Computed values

crystal, symmetry, case, theory, result, experiment
In3PTe3, R3m, no spin, r2SCAN meta-GGA, D_calc 5.35 g cm⁻³; E_coh per atom 2.88 eV/atom, -
La₂NiSb, Pnma, -, r2SCAN meta-GGA, D_calc 6.78 g cm⁻³; energy above the convex hull of competing phases -21 meV/atom; E_coh per atom 4.69 eV/atom; D(EF) 0.27 per eV per atom, -
thorium tellurite, P2₁/c, -, r2SCAN meta-GGA, D_calc 6.61 g cm⁻³; energy above the convex hull of competing phases -32 meV/atom; E_coh per atom 5.19 eV/atom, "Th(TeO3)2 (cubic): density = 5.95 g/cm³ (X-ray density, powder X-ray diffraction)"
Ni₈Rh₃, C2/m, -, r2SCAN meta-GGA, D_calc 10.12 g cm⁻³; energy above the convex hull of competing phases 21 meV/atom; E_coh per atom 4.85 eV/atom; D(EF) 1.03 per eV per atom, -
Mg₂CdZn₂S₅, Cmc2₁, -, r2SCAN meta-GGA, D_calc 3.43 g cm⁻³; energy above the convex hull of competing phases 17 meV/atom; E_coh per atom 3.43 eV/atom, -
Na₂AlF₅, Cmcm, -, r2SCAN meta-GGA, D_calc 2.58 g cm⁻³; energy above the convex hull of competing phases 39 meV/atom; E_coh per atom 4.71 eV/atom, -
antiperovskite Sc₃PbB, -, -, r2SCAN meta-GGA, D_calc 5.75 g cm⁻³; energy above the convex hull of competing phases -38 meV/atom; E_coh per atom 4.85 eV/atom; D(EF) 0.22 per eV per atom, -
rock-salt yttrium antimonide, Fm3̄m, -, r2SCAN+rVV10, D_calc 5.92 g cm⁻³; energy above the convex hull of competing phases -293 meV/atom; E_coh per atom 4.97 eV/atom; D(EF) 0.11 per eV per atom, "density = 5.97 g/cm³ (298 K), cohesive energy = 911 kJ/mol, or 4.72 eV per atom (heats of formation)"
Y₃CoO₆, R3̄, -, r2SCAN meta-GGA, D_calc 5.40 g cm⁻³; energy above the convex hull of competing phases 66 meV/atom; E_coh per atom 6.59 eV/atom, -
Ta₂Os₆B, Fm3̄m, -, r2SCAN meta-GGA, D_calc 19.90 g cm⁻³; energy above the convex hull of competing phases 27 meV/atom; E_coh per atom 8.15 eV/atom; D(EF) 0.38 per eV per atom, -
AuSi, P6₃/mmc, -, r2SCAN meta-GGA, D_calc 10.42 g cm⁻³; energy above the convex hull of competing phases 226 meV/atom; E_coh per atom 3.83 eV/atom; D(EF) 0.34 per eV per atom, -
ordered PtSe₀.₂₅S₀.₇₅, P4̄m2, -, r2SCAN meta-GGA, D_calc 10.24 g cm⁻³; energy above the convex hull of competing phases 14 meV/atom; E_coh per atom 4.76 eV/atom, -